DFT results

NiSc3Zn (Cmcm) by r2SCAN meta-GGA => log-log slope of magnetic moment versus volume -0.35, bulk modulus 81.4 GPa
Al8Fe4Tm (I4/mmm) by r2SCAN meta-GGA (remark: 4f moments left out) => log-log slope of magnetic moment versus volume 1.56, bulk modulus 120 GPa
Bi2RhY (I4/mmm) by r2SCAN+rVV10 => log-log slope of magnetic moment versus volume 1.45, bulk modulus 74.7 GPa
CeRu2CP (Cmcm) by r2SCAN meta-GGA => log-log slope of magnetic moment versus volume 2.20, bulk modulus 186 GPa
GaNTi2Zr (P4/mmm) by r2SCAN meta-GGA => log-log slope of magnetic moment versus volume 4.06, bulk modulus 161 GPa
AsCrGeO (Pmc21) by r2SCAN meta-GGA => log-log slope of magnetic moment versus volume 0.31, bulk modulus 63.0 GPa
CuNi2Pt (I4/mmm) by r2SCAN meta-GGA => log-log slope of magnetic moment versus volume 1.04, bulk modulus 213 GPa
Ag2CLa8Ru (P-1) by r2SCAN meta-GGA => log-log slope of magnetic moment versus volume 0.38, bulk modulus 36.1 GPa
CuMn2O6 (P-31m) by r2SCAN+U => log-log slope of magnetic moment versus volume 0.74, bulk modulus 177 GPa
Nb4VW3 (Pmmm) by r2SCAN meta-GGA => log-log slope of magnetic moment versus volume 4.12, bulk modulus 207 GPa
B2O6SrY (R-3) by r2SCAN meta-GGA => log-log slope of magnetic moment versus volume 0.11, bulk modulus 86.2 GPa
CaNi4O6 (Cmcm) by r2SCAN+U => log-log slope of magnetic moment versus volume 0.32, bulk modulus 169 GPa
Ge3Ru3Sc2Zr (Amm2) by r2SCAN meta-GGA => log-log slope of magnetic moment versus volume 3.37, bulk modulus 168 GPa
CsF6Pd (R-3m) by r2SCAN meta-GGA => log-log slope of magnetic moment versus volume 0.01, bulk modulus 16.8 GPa
post-perovskite CaO3Rh by r2SCAN meta-GGA => log-log slope of magnetic moment versus volume 0.06, bulk modulus 172 GPa
Ca2CrN2 (C2/m) by r2SCAN meta-GGA => log-log slope of magnetic moment versus volume 1.54, bulk modulus 86.5 GPa